DFT results

[CCSD(T)//ωB97X-D3(BJ)] electron-impact fragmentation of SnHI3 gas into the cation SnHI2⁺ and the atomic anion I⁻ (remark: not checked against measurements): thermodynamic threshold (T = 0 K) = 7.08 eV